Simulation summary

With HSE06+D3(BJ), we obtain for orthorhombic HRhSe2 (Pmn2_1, orthorhombic) a formation energy of -0.38 eV/atom.
Calculations on orthorhombic SrAl2Te4 (Cccm, orthorhombic) with PET-OMat-S (machine-learned potential) yield a formation energy of -0.86 eV/atom.
Calculations on orthorhombic ordered InP0.25As0.25Sb0.5 (Pmm2, orthorhombic) with r²SCAN yield a formation energy of -0.28 eV/atom.
With PBEsol, we obtain for tetragonal Sc2NiZn (P4/mmm, tetragonal) a formation energy of -0.44 eV/atom.
With SevenNet-l3i5 (machine-learned potential), we obtain for tetragonal LiFe2SiP (I4mm, tetragonal) a formation energy of -0.45 eV/atom.
Calculations on cubic NaAg3TiSe4 (P-43m, cubic) with MS1 yield a formation energy of -0.68 eV/atom.
Calculations on rhombohedral ordered Sr1.5Ca0.5Mg3Ga (R3m, rhombohedral) with r²SCAN yield a formation energy of -0.19 eV/atom.
Calculations on trigonal Sc2InY3N6 (P-3m1, trigonal) with GAM yield a formation energy of -0.83 eV/atom.
With r²SCAN, we obtain for rhombohedral Na4BaBi2 (R-3m, rhombohedral) a formation energy of -0.69 eV/atom.
With rev-vdW-DF2, we obtain for tetragonal SrRuGe3 (I4mm, tetragonal) (remark: doubtful: it includes the strain energy of another functional's geometry) a formation energy of -0.40 eV/atom.
Calculations on tetragonal ordered PdIn0.5Al0.5 (P4/mmm, tetragonal) with N12 yield a formation energy of -0.71 eV/atom.
Calculations on rhombohedral Sc2YGaN4 (R3m, rhombohedral) with LDA (remark: doubtful: it includes the strain energy of another functional's geometry) yield a formation energy of -1.70 eV/atom.
Calculations on tetragonal BeInAlSe4 (I-4, tetragonal) with r²SCAN yield a formation energy of -0.88 eV/atom.
Calculations on tetragonal Ba10LaEu (I4/mmm, tetragonal) with PBEsol yield a formation energy of 0.06 eV/atom.
With SCAN, we obtain for orthorhombic ordered TiGe0.5Si0.5 (Amm2, orthorhombic) a formation energy of -0.45 eV/atom.
Calculations on cubic Dy4Pt4BiSb3 (P-43m, cubic) with PET-OMat-S (machine-learned potential) yield a formation energy of -1.16 eV/atom.
Calculations on tetragonal ordered Ni2Ge0.5Si0.5 (P4/mmm, tetragonal) with RPA@r2SCAN (remark: doubtful: it includes the strain energy of another functional's geometry) yield a formation energy of -0.18 eV/atom.
With HSE06+D3(BJ), we obtain for hexagonal ReMo3Se8 (P-6m2, hexagonal) a formation energy of -0.60 eV/atom.
With mBEEF, we obtain for tetragonal Ti2As (P4/nmm, tetragonal) a formation energy of -0.89 eV/atom.
Calculations on trigonal ordered Mo0.5W0.5SeTe (P3m1, trigonal) with MS-PBEl (remark: doubtful: it includes the strain energy of another functional's geometry) yield a formation energy of -0.34 eV/atom.
Calculations on cubic ordered Cd0.75Hg0.25S (P-43m, cubic) with PET-OMat-S (machine-learned potential) yield a formation energy of -0.51 eV/atom.
Calculations on tetragonal W4MoC4 (I4/m, tetragonal) with r2SCAN+rVV10 yield a formation energy of 0.10 eV/atom.
With PET-OMat-S (machine-learned potential), we obtain for tetragonal Hf4NiAl (I422, tetragonal) a formation energy of -0.25 eV/atom.
Calculations on monoclinic ordered Al0.5In1.5SiS (C2, monoclinic) with LDA (remark: doubtful: it includes the strain energy of another functional's geometry) yield a formation energy of -0.24 eV/atom.